First-principles data

Compound & Space group & System & Theory & Remark & Result & expt. \\
\hline
La2Rh3Ni & R-3m, no. 166 & Ag(Rh) defect, on 1 of 12 sublattice sites & PBEsol & - & substitution energy 0.9 eV & - \\
Ca2Pd3AuSi4 & P-4m2, no. 115 & neutral v(Ca) defect, simulation box of 40 atoms & HISS & - & density of states within about 0.4 eV of the Fermi level 0.378 states/eV per atom & - \\
AgCuInGaSe4 & I-4, no. 82 & Hg(In) defect, on 1 of 4 sublattice sites & r2SCAN+D3(BJ) & - & substitution energy 1.5 eV & - \\
BaSr8MgLa2 & Imm2, no. 44 & - & HSE06 & doubtful: it includes the strain energy of another functional's geometry & energy of mixing from BaSr4La and Sr4MgLa in the Amm2 structure 6.740 meV/atom & - \\
HfRh3B & Pm-3m & Sc substituting for Hf, 1 in 7 & r2SCAN-L & - & computed gap between filled and empty levels 0.000 eV & - \\
orthorhombic LaGaO3 & Pnma & Al substituting for Ga, 12.5% Al & DSH & - & computed widest gap near the Fermi level 6.777 eV; computed gap between filled and empty levels 6.777 eV & undoped LaGaO3 (orthorhombic perovskite, Pnma): band gap 4.4 eV \\
BaCa2Mg & - & film, in (110) orientation,, approximately 12 Å thick, indexed in the unit cell of the ordered structure & r2SCAN & - & density of states within about 0.2 eV of the Fermi level 1.221 states/eV per atom & - \\
ordered Ta0.25Nb0.75W & Pmmm, no. 47 & - & MACE-MPA-0 (machine-learned potential) & - & bulk modulus 278 GPa & - \\